First-principles data

MgMo$_2$N$_4$ (Pmma)
functional: HSE06
calculated bandgap: 0.00 eV

CaCu2O2 (I41/amd)
functional: r2SCANh
calculated bandgap: 2.48 eV